Calculated properties

r2SCAN+rVV10 predicts that the Ca (111)–PbF2 (111) (fluorite type) interface (remark: the interface didn't stay intact; this method failed its lab check) has a W_sep of 5.18 J m-2, a Wad (capped at 2γ_metal) of 1.12 J m-2 and a Young's contact angle of 0 °.
r2SCAN+rVV10 with HSE06 band edges gives the Co (0001)–AlF3 (01−12) (rhombohedral trifluoride type) interface a Schottky barrier Φn of 2.29 eV.
r2SCAN+rVV10 predicts that I4/mcm Hf2Si(101) on P6/mmm YCu5(10-10) has a W_sep of 3.32 J m-2, a shortest interfacial contact distance of 2.31 Å and a contact potential across the interface of -0.84 eV.
r2SCAN+rVV10 with HSE06 band edges predicts that Sb(0001) on SrO-ended SrTiO3(001) (cubic perovskite structure) has a Schottky barrier Φn of 2.35 eV.
r2SCAN+rVV10 with HSE06 band edges predicts that hexagonal NbN (10-10) on rhombohedral RbNdSe2 (10-14) (remark: this method failed a lab check: a barrier's change between two metals on one substrate; 4f levels left out) has a Schottky barrier Φn of 2.20 eV and a Schottky barrier Φp of 0.31 eV.
HSE06 with r2SCAN's spin-orbit shift gives a WSeS/PtSTe van der Waals heterostructure a theoretical Eg(PtSTe) of 1.230 eV and a theoretical Eg(WSeS) of 1.904 eV.
r2SCAN+rVV10 with HSE06 band edges gives the orthorhombic AlGaN2 (100) [wurtzite (11-20)]/orthorhombic InPO4 (011) heterojunction an Ev(AlGaN2) - Ev(InPO4) of 1.18 eV and an Ec(AlGaN2) - Ec(InPO4) of 1.04 eV.
r²SCAN predicts that Ir2Si on Si(111), with segregated P has an areal energy density of the interface of -0.23 J m-2.
r2SCAN with hybrid band edges gives the interface between a-BTaO4 and GaN (remark: a learned potential made the glass) a valence band discontinuity (barrier for holes) of 1.663 eV.
r2SCAN+rVV10 gives Ir(111) on GeO2(100) (rutile structure) an interface distance d_int of 2.01 Å.
r2SCAN+rVV10 predicts that Ta(110) on Nb2O5(111) (B-type pentoxide structure) has an interface distance d_int of 1.11 Å.
HSE06 with r2SCAN's spin-orbit shift predicts that a PtTeS/MoSeS van der Waals heterostructure has a theoretical Eg(MoSeS) of 1.938 eV and a theoretical Eg(PtTeS) of 1.230 eV.
HSE06 gives the B3 BeTe (110)/cubic Si (110) heterojunction (remark: this method missed its lab check) an Ec(BeTe) - Ec(Si) of 0.97 eV.
HSE06+SOC gives the interface of Mg0.875Cd0.125S with ZnSe grown on GaAs(001) an Ec(ZnSe) - Ec(Cd0.125Mg0.875S) of -0.324 eV, an Ev(Cd0.125Mg0.875S) - Ev(ZnSe) of -1.408 eV, a theoretical Eg(Cd0.125Mg0.875S) of 4.050 eV and a theoretical Eg(ZnSe) of 2.318 eV.
r2SCAN+rVV10 predicts that P4/mbm Mo3B2(201) on F-43m TiNiSn(110) has a shortest interfacial contact distance of 2.18 Å and an interfacial dipole shift of 0.58 eV.
r2SCAN+rVV10 with HSE06 band edges predicts that the C54 RuAl2 (101)/cubic SrN2O6 (100) heterojunction has an Ev(RuAl2) - Ev(SrN2O6) of 4.81 eV and an Ec(RuAl2) - Ec(SrN2O6) of -0.38 eV.